Simulation summary

scalar-relativistic r2SCAN predicts that a single gas-phase pair of neutral Li and As atoms (lowest-lying state found, unrestricted orbitals) has an expectation value of S² (0.1 Å apart) of 0.00, an expectation value of S² (0.125 Å apart) of 0.00, an expectation value of S² (0.15 Å apart) of 0.00, an expectation value of S² (0.2 Å apart) of 0.00, an expectation value of S² (0.25 Å apart) of 0.00 and an expectation value of S² (0.3 Å apart) of 0.00.

scalar-relativistic r2SCAN gives a single gas-phase pair of neutral Ge and Rb atoms (lowest-lying state found, unrestricted orbitals) an expectation value of S² (2.2 Å apart) of 3.75, an expectation value of S² (2.4 Å apart) of 3.75 and an expectation value of S² (2.6 Å apart) of 3.75.

scalar-relativistic r2SCAN predicts that an isolated pair of neutral Si and Ba atoms (lowest electronic state found, spin-unrestricted) has an expectation value of S² (0.25 Å apart) of 6.00, an expectation value of S² (0.3 Å apart) of 6.00, an expectation value of S² (0.35 Å apart) of 2.19, an expectation value of S² (0.4 Å apart) of 2.01, an expectation value of S² (0.45 Å apart) of 2.01 and an expectation value of S² (0.5 Å apart) of 2.01.

scalar-relativistic r2SCAN gives a single gas-phase pair of neutral Ne and In atoms (lowest-lying state found, unrestricted orbitals) an expectation value of S² (0.2 Å apart) of 0.76, an expectation value of S² (0.25 Å apart) of 0.76, an expectation value of S² (0.3 Å apart) of 0.76, an expectation value of S² (0.35 Å apart) of 0.76, an expectation value of S² (0.4 Å apart) of 3.76 and an expectation value of S² (0.45 Å apart) of 3.76.

scalar-relativistic r2SCAN predicts that a single gas-phase pair of neutral Ne and Rh atoms (lowest-lying state found, unrestricted orbitals) has an expectation value of S² (0.2 Å apart) of 0.88, an expectation value of S² (0.25 Å apart) of 0.78, an expectation value of S² (0.3 Å apart) of 0.77, an expectation value of S² (0.35 Å apart) of 0.76, an expectation value of S² (0.4 Å apart) of 0.76 and an expectation value of S² (0.45 Å apart) of 0.75.

scalar-relativistic r2SCAN gives a single gas-phase pair of neutral Ti and Cu atoms (lowest-lying state found, unrestricted orbitals) an expectation value of S² (1.8 Å apart) of 3.77 and an expectation value of S² (2 Å apart) of 3.77.

scalar-relativistic r2SCAN gives a single gas-phase pair of neutral Ar and Mo atoms (lowest-lying state found, unrestricted orbitals) an expectation value of S² (3.25 Å apart) of 12 and an expectation value of S² (3.5 Å apart) of 12.

scalar-relativistic r2SCAN gives a single gas-phase pair of neutral Br and Pd atoms (lowest-lying state found, unrestricted orbitals) an expectation value of S² (1.3 Å apart) of 0.75, an expectation value of S² (1.4 Å apart) of 0.75, an expectation value of S² (1.5 Å apart) of 0.75, an expectation value of S² (1.6 Å apart) of 0.75, an expectation value of S² (1.8 Å apart) of 0.76 and an expectation value of S² (2 Å apart) of 0.76.

scalar-relativistic r2SCAN predicts that an isolated pair of neutral H and Cr atoms (lowest electronic state found, spin-unrestricted) has an expectation value of S² (1.2 Å apart) of 8.78 and an expectation value of S² (1.3 Å apart) of 8.78.

scalar-relativistic r2SCAN predicts that an isolated pair of neutral Ca and Mo atoms (lowest electronic state found, spin-unrestricted) has an expectation value of S² (0.25 Å apart) of 2.37, an expectation value of S² (0.3 Å apart) of 6.01, an expectation value of S² (0.35 Å apart) of 6.01, an expectation value of S² (0.4 Å apart) of 2.02, an expectation value of S² (0.45 Å apart) of 0.00 and an expectation value of S² (0.5 Å apart) of 0.00.

scalar-relativistic r2SCAN gives a single gas-phase pair of neutral He and Ir atoms (lowest-lying state found, unrestricted orbitals) an expectation value of S² (2.4 Å apart) of 3.75, an expectation value of S² (2.6 Å apart) of 3.75 and an expectation value of S² (2.8 Å apart) of 3.75.

scalar-relativistic r2SCAN predicts that a single gas-phase pair of neutral H and Y atoms (lowest-lying state found, unrestricted orbitals) has an expectation value of S² (0.05 Å apart) of 6.00, an expectation value of S² (0.07 Å apart) of 6.00, an expectation value of S² (0.1 Å apart) of 6.00, an expectation value of S² (0.125 Å apart) of 6.00, an expectation value of S² (0.15 Å apart) of 6.00 and an expectation value of S² (0.2 Å apart) of 6.00.

scalar-relativistic r2SCAN predicts that an isolated pair of neutral He and W atoms (lowest electronic state found, spin-unrestricted) has an expectation value of S² (2.4 Å apart) of 12, an expectation value of S² (2.6 Å apart) of 12, an expectation value of S² (2.8 Å apart) of 12 and an expectation value of S² (3 Å apart) of 12.

scalar-relativistic r2SCAN gives an isolated pair of neutral Li and Ti atoms (lowest electronic state found, spin-unrestricted) an expectation value of S² (0.3 Å apart) of 0.75, an expectation value of S² (0.35 Å apart) of 0.75, an expectation value of S² (0.4 Å apart) of 0.75, an expectation value of S² (0.45 Å apart) of 0.76, an expectation value of S² (0.5 Å apart) of 0.76 and an expectation value of S² (0.6 Å apart) of 0.76.

scalar-relativistic r2SCAN predicts that a single gas-phase pair of neutral Al and Ti atoms (lowest-lying state found, unrestricted orbitals) has an expectation value of S² (0.45 Å apart) of 0.76, an expectation value of S² (0.5 Å apart) of 0.76, an expectation value of S² (0.6 Å apart) of 0.76, an expectation value of S² (0.7 Å apart) of 0.76, an expectation value of S² (0.8 Å apart) of 3.77 and an expectation value of S² (0.9 Å apart) of 8.85.

scalar-relativistic r2SCAN predicts that a single gas-phase pair of neutral V and Ba atoms (lowest-lying state found, unrestricted orbitals) has an expectation value of S² (0.3 Å apart) of 0.76, an expectation value of S² (0.35 Å apart) of 0.75, an expectation value of S² (0.4 Å apart) of 8.76, an expectation value of S² (0.45 Å apart) of 0.77, an expectation value of S² (0.5 Å apart) of 0.76 and an expectation value of S² (0.6 Å apart) of 0.75.